With r2SCAN+U, we obtain for orthorhombic Cl1 Cu1 H6 N1 O6 Se2 (No. 62) a quadrupole coupling size (Cl) of 5.54 MHz and a highest NQR line (Cl) of 3.02 MHz.

With DFT-r2SCAN, we obtain for Na2YbMoO4(PO4) (Ibca) a quadrupole coupling size (Mo) of 2.38 MHz, a highest NQR line (Mo) of 0.650 MHz, a field gradient Vzz (P) of 1.40 ×10²¹ V/m² and a field gradient's asymmetry (P) of 0.20.

Calculations on monoclinic Ge1 Na1 Sc1 Te3 (No. 11) with r2SCAN+rVV10 yield a quadrupole coupling size (Sc) of 3.93 MHz, a highest NQR line (Sc) of 0.843 MHz, a field gradient Vzz (Ge) of -3.63 ×10²¹ V/m², a field gradient's asymmetry (Ge) of 0.63, a quadrupole coupling size (Ge) of 17.2 MHz and a highest NQR line (Ge) of 2.78 MHz.

Calculations on triclinic C₁₂H₂₄Cl₂N₄NiO₁₈Sr₂ (No. 2) with r2SCAN+U+rVV10 yield a quadrupole coupling size (Ni) of 15.6 MHz, a highest NQR line (Ni) of 8.18 MHz, a field gradient Vzz (Cl) of -4.14 ×10²¹ V/m², a field gradient's asymmetry (Cl) of 0.56, a quadrupole coupling size (Cl) of 8.17 MHz and a highest NQR line (Cl) of 4.30 MHz.

With r2SCAN+rVV10, we obtain for monoclinic Cu1 Hg1 Rb1 Se2 (No. 13) a quadrupole coupling size (Cu) of 47.7 MHz, a highest NQR line (Cu) of 24.5 MHz, a field gradient Vzz (Se) of 17.1 ×10²¹ V/m² and a field gradient's asymmetry (Se) of 0.44.

Calculations on orthorhombic Co1 Si3 Zr1 (No. 65) with DFT-r2SCAN yield a quadrupole coupling size (Co) of 17.6 MHz and a highest NQR line (Co) of 3.75 MHz.

Calculations on triclinic Cs1 H4 Li1 N2 O6 S2 (No. 2) with DFT-r2SCAN yield a quadrupole coupling size (Li) of 0.054 MHz and a highest NQR line (Li) of 0.027 MHz.

Calculations on C10H9ClN4S (P-1) with r2SCAN+rVV10 yield a quadrupole coupling size (Cl) of 68.8 MHz and a highest NQR line (Cl) of 34.6 MHz.